GaP model cluster GaCl2(H2O)-PH2 at the third transition state of its gallium–phosphorus bond cleavage by HCl in aqueous medium, 3 further explicit waters, etchant at 1 mol/L, its parts already together, a path on which the metal first binds the new group; at this point: Ga-P breaks / B3LYP-D4/C-PCM / interatomic distance r(Ga-P) for the bond to the departing group 3.070 Å / imaginary-mode frequency νi (magnitude) 71 1/cm
the second transition state in the aqueous oxidation of the Ga-P bond of Ga(OH)2(H2O)-PH2 (a cluster model of GaP) by H2O2, 3 further explicit waters, etchant at 1 mol/L, multistep oxidation; at this point: Ga-O forms / B3LYP-D4/C-PCM / interatomic distance r(Ga-P) for the bond to the departing group 2.458 Å / imaginary-mode frequency νi (magnitude) 69 1/cm / forming Ga–O bond distance 2.863 Å / entering group–reaction centre–leaving group angle 177 deg
the second transition state in the aqueous oxidation of the Ga-P bond of GaCl2(H2O)-PH2 (a cluster model of GaP) by H2O2, 3 further explicit waters, etchant at 1 mol/L, multistep oxidation; at this point: H transfer / B3LYP-D4/C-PCM / interatomic distance r(Ga-P) for the bond to the departing group 2.398 Å / imaginary-mode frequency νi (magnitude) 428 1/cm
the second transition state in the aqueous cleavage of the Ga-P bond of Ga(OH)2(H2O)-PH2 (a cluster model of GaP) by water, no further explicit waters, etchant at 1 mol/L, hydrolysis; at this point: Ga-P breaks / B3LYP-D4/C-PCM / interatomic distance r(Ga-P) for the bond to the departing group 3.103 Å / imaginary-mode frequency νi (magnitude) 41 1/cm
the second transition state in the aqueous cleavage of the Ga-P bond of Ga(OH)2(H2O)-PH2 (a cluster model of GaP) by HF2⁻, 3 further explicit waters, etchant at 1 mol/L, a path on which the metal first binds the new group; at this point: H transfer / B3LYP-D4/C-PCM / interatomic distance r(Ga-P) for the bond to the departing group 2.364 Å / imaginary-mode frequency νi (magnitude) 655 1/cm
third transition state in the aqueous oxidation of the Ga-P bond of Ga(OH)2(H2O)-PH2 (a cluster model of GaP) by Cl2, 3 further explicit waters, etchant at 1 mol/L, multistep oxidation; at this point: Ga-Cl forms and P-Cl breaks / B3LYP-D4/C-PCM (remark: the vibrations don't confirm a saddle) / interatomic distance r(Ga-P) for the bond to the departing group 2.404 Å / imaginary-mode frequency νi (magnitude) 29 1/cm / forming Ga–Cl bond distance 2.972 Å / entering group–reaction centre–leaving group angle 57 deg